When the reaction RuCp2 → C10H9Ru* + H* (by C-H scission; RuCp2 = bis(cyclopentadienyl)ruthenium) at a full inhibitor layer of butanal (bound by butanal → C4H7O* + ½ H2; 3.8 per nm²), less one molecule per cell, on clean (0001) facet of Ru (1.57 nm² cell) is calculated with r2SCAN+rVV10 (remark: not checked against measurements; the inhibitors move aside, over an unknown barrier), the transition-state level, with the zero of energy at the separated reactants is -0.67 eV, the activation barrier relative to the adsorbed state is 0.22 eV, the transition-state destabilization by the inhibitor (positive if raised), inhibited minus uninhibited surface at their respective best sites is 1.41 eV and the reaction energy from the separated reactants to the adsorbed products is -1.56 eV.

When the reaction Hf(NMe2)4 → Hf(NMe2)3* + NMe2* (Hf(NMe2)4 = tetrakis(dimethylamido)hafnium) at a full inhibitor layer of methanethiol (bound by MeSH → CH3S* + ½ H2; 8.1 per nm²), less one molecule per cell, on clean (110) facet of W (1.48 nm² cell) is calculated with rev-vdW-DF2//r2SCAN+rVV10 (remark: not checked against measurements; a higher saddle may lie on the way; an unconfirmed saddle; the inhibitors move aside, over an unknown barrier; the reference layer relaxed to a lower form), the transition-state level, with the zero of energy at the separated reactants is 2.90 eV, the activation barrier relative to the adsorbed state is 3.57 eV and the transition-state destabilization by the inhibitor (positive if raised), inhibited minus uninhibited surface at their respective best sites is 5.90 eV.

When the reaction RuO4 → RuO4* (between the inhibitors) at a full inhibitor layer of benzotriazole (bound by benzotriazole → C6H4N3* + ½ H2; 5.0 per nm²), less one molecule per cell, on TiN(100) (clean surface) (1.78 nm² cell) is calculated with optB88-vdW//r2SCAN+rVV10 (remark: not checked against measurements; the top may be a constrained point on the way into the layer), the transition-state level, with the zero of energy at the separated reactants is 0.24 eV.

When the reaction Ru(tmm)(CO)3 → C7H5O3Ru* + H* (by C-H scission; Ru(tmm)(CO)3 = tricarbonyl(trimethylenemethane)ruthenium) at a full inhibitor layer of trimethoxy(propyl)silane (bound by Si(nPr)(OMe)3 → SiC5H13O2* + CH2O* + ½ H2; 2.0 per nm²) on clean (110) facet of Mo (1.54 nm² cell) is calculated with rev-vdW-DF2//r2SCAN+rVV10 (remark: not checked against measurements; an unconfirmed saddle), the transition-state level, with the zero of energy at the separated reactants is 0.44 eV, the activation barrier relative to the adsorbed state is 1.03 eV and the transition-state destabilization by the inhibitor (positive if raised), inhibited minus uninhibited surface at their respective best sites is 5.05 eV.

We ran r2SCAN+rVV10 on the reaction Ru(tmm)(CO)3 → Ru(tmm)(CO)2* + CO (Ru(tmm)(CO)3 = tricarbonyl(trimethylenemethane)ruthenium) at a full inhibitor layer of butyltrihydroxysilane (bound by Si(nBu)(OH)3 + NH2* → SiC4H11O3* + NH3; 3.4 per nm²), less one molecule per cell, on amorphous Si3N4 with surface densities of 4.3 NH2 and 4.3 NH per nm² (1.16 nm² cell) (remark: not checked against measurements; its edge-sharing tetrahedra may be unusually reactive; one patch of a glass that a learned potential made; the reference layer relaxed to a lower form; the slab has a lower form) and found that its transition-state level, with the zero of energy at the separated reactants is 1.48 eV, its activation barrier relative to the adsorbed state is 2.21 eV, its transition-state destabilization by the inhibitor (positive if raised), inhibited minus uninhibited surface at their respective best sites is 0.56 eV, its reaction energy from the separated reactants to the adsorbed products is 1.10 eV and its overall reaction energy, separated reactants to separated products is 1.10 eV.

When the reaction Hf(NMe2)4 → HfC8H24N4(H)* (in which the surface's O-H bond parts, with what it took from the surface in brackets; Hf(NMe2)4 = tetrakis(dimethylamido)hafnium) at a full inhibitor layer of benzenethiol (bound by PhSH + OH* → C6H5S* + H2O; 4.2 per nm²), less one molecule per cell, on amorphous HfO2 surface with an OH density of 6.7 nm⁻² (1.19 nm² cell) is calculated with r2SCAN+rVV10 (remark: not checked against measurements; an unconfirmed saddle; one patch of a glass that a learned potential made), the transition-state level, with the zero of energy at the separated reactants is -0.84 eV, the activation barrier relative to the adsorbed state is 0.05 eV and the transition-state destabilization by the inhibitor (positive if raised), inhibited minus uninhibited surface at their respective best sites is 1.62 eV.

We ran optB88-vdW//r2SCAN+rVV10 on the reaction [C2H3O2]* + Ru(dmpd)2 → dmpd* + [C2H3O2]Ru(dmpd) (Ru(dmpd)2 = bis(2,4-dimethylpentadienyl)ruthenium) at a full inhibitor layer of acetic acid (bound by AcOH + OH* → C2H3O2* + H2O; 3.4 per nm²), less one molecule per cell, on amorphous SiO2 surface with an OH density of 4.1 nm⁻² (1.45 nm² cell) (remark: not checked against measurements; a higher saddle may lie on the way; a lower path may exist; from a constrained structure, not a true saddle; one patch of a glass that a learned potential made; the slab has a lower form) and found that its transition-state level, with the zero of energy at the separated reactants is 2.91 eV and its activation barrier relative to the adsorbed state is 3.97 eV.

We ran optB88-vdW//r2SCAN+rVV10 on the reaction O-H* + GaMe3 → O-GaMe2* + CH4 (GaMe3 = trimethylgallium) at a full inhibitor layer of (dimethylamino)trimethylsilane (bound by SiMe3(NMe2) + H* → SiC3H9* + C2H7N; 2.7 per nm²) on amorphous Al2O3 with 7.2 OH per nm² (1.11 nm² cell) (remark: not checked against measurements; one patch of a glass that a learned potential made; the slab has a lower form) and found that its transition-state level, with the zero of energy at the separated reactants is 0.24 eV, its activation barrier relative to the adsorbed state is 1.00 eV, its transition-state destabilization by the inhibitor (positive if raised), inhibited minus uninhibited surface at their respective best sites is 1.09 eV, its reaction energy from the separated reactants to the adsorbed products is -1.57 eV and its overall reaction energy, separated reactants to separated products is -1.34 eV.

When the reaction [C5H7O2]* + Zr(NMe2)4 → NMe2* + [C5H7O2]Zr(NMe2)3* (Zr(NMe2)4 = tetrakis(dimethylamido)zirconium) at a full inhibitor layer of acetylacetone (enol) (bound by Hacac → C5H7O2* + ½ H2; 2.7 per nm²) on clean (111) facet of Cu (1.48 nm² cell) is calculated with r2SCAN+rVV10 (remark: not checked against measurements; from a constrained structure, not a true saddle), the transition-state level, with the zero of energy at the separated reactants is -0.37 eV and the activation barrier relative to the adsorbed state is 0.33 eV.

When the reaction Mo(C6H6)2 → Mo(C6H6)* + C6H6 on Cu2O(100) with 5.6 bridging OH per 100 Å² (model for the native oxide on copper) (1.43 nm² cell) is calculated with r2SCAN+rVV10 (remark: this method missed its lab check on barriers; a higher saddle may lie on the way; a lower path may exist; a structure isn't fully relaxed; an unconfirmed saddle; its electronic state is in doubt), the transition-state level, with the zero of energy at the separated reactants is 0.72 eV.

We ran r2SCAN+rVV10 on the reaction [C2H3O2]* + MoO2Cl2 → Cl* + [C2H3O2]MoO2Cl* at a full inhibitor layer of acetic acid (bound by AcOH + OH* → C2H3O2* + H2O; 3.9 per nm²) on amorphous Ta2O5 with 4.7 OH per nm² (1.27 nm² cell) (remark: not checked against measurements; a lower path may exist; one patch of a glass that a learned potential made; the reference layer relaxed to a lower form; the slab has a lower form; the top may be a constrained point on the way into the layer) and found that its transition-state level, with the zero of energy at the separated reactants is -0.63 eV.